| Compound | Case | Method | Remark | Charge state stable throughout the band gap of amorphous InGaZnO4 [e] |
|---|---|---|---|---|
| oxygen vacancy with 2 incorporated hydrogen atoms near the interface of amorphous SiO2 on amorphous InGaZnO4 | at a depth of 5.6 Å in amorphous SiO2 from interface 2 | r2SCAN | one site in one model; shallow levels aren't counted; the passivant doesn't stay bonded at the defect; includes a wider rearrangement of the stack; its depth differs with its charge | 4 |